Ge2 La1 Rh2 (I4/mmm), single arsenic impurity atom; r²SCAN (remark: it replaces Ge; with a chemical potential of -1.11 eV for the replaced atom); impurity solution energy relative to its pure element: -1.23 eV
Cu3 Sn1 (Pm-3m), (1 1 0) slab, terminated by half a plane of CuSn over 2 Cu; r²SCAN; vacuum work function: 4.61 eV
B4 O12 Sc3 Y1 (P-1), (1 -1 2) slab, terminated by 3 O over O; r²SCAN; specific surface energy: 0.92 J m-2
Cs2 In1 P2 Rb1 (Ibam), Rb monovacancy (V_{Rb}), under the most favorable growth conditions for the defect; r2SCAN+rVV10 with HSE06 band edges; energy of formation for net charge +1 with the electron chemical potential at the VBM: 0.87 eV; energy of formation for net charge 0 with the electron chemical potential at the VBM: 0.82 eV; energy of formation for net charge -1 with the electron chemical potential at the VBM: 1.32 eV
Cu4CdZnSn2S8 (P-42m), Fe on Sn's site, site 1d at 0.5 0.5 0; r2SCAN with HSE06 band edges (remark: further charges may be stable); unpaired-spin count for q = 0: 4; unpaired-spin count for q = -1: 5
polar orthorhombic HfO2, Cu diffusing interstitially, q=+1; HSE06 (remark: this method missed its lab check); [0 0 1] migration barrier: 1.16 eV
Ca3 Fe2 Mn1 O8 (P21), (1 0 0) slab, terminated by 2 O over O, from the bulk band edges; r2SCAN+U; IP: 6.31 eV
CaYAgZn (P4mm), (100) surface, ending in AgZn over CaY and, on the other side, ending in CaY over AgZn; r²SCAN; surface energy averaged over both terminations: 1.09 J m-2; directionally averaged mean tensile surface stress f: 0.5 N/m
Mo15 S19 (P63/m), (10-11) slab, terminated by half a plane of S over S, Mo, 2 S (out of 3 S), S, 2 S (out of 3 S), 2 Mo, 2 S, 2 Mo, S, MoS2 (out of MoS3) and 3 Mo and, on the other side, terminated by S (out of MoS3) over S (out of 3 S), Mo, S (out of 3 S), Mo, Mo, half a plane of S and 2 S; r²SCAN; surface energy averaged over both terminations: 0.45 J m-2; directionally averaged mean tensile surface stress f: 0.0 N/m
Al4 Nb2 Y1 (I4/mmm), (1 0 1) slab, terminated by 2 Al over Nb; r²SCAN; outward displacement of the outermost Al atoms relative to the slab centre: -0.13 Å
β-Mn-type Mo3Co2N, (1 0 0) slab, terminated by Mo over Co; r²SCAN; directionally averaged tensile surface stress: 1.4 N/m
Cu2HgSiTe2S2 (C2), Cu vacancy; r2SCAN with HSE06 band edges; (0/-1) level relative to the valence band maximum: 0.02 eV; (0/-1) level's depth below the conduction band minimum: 0.99 eV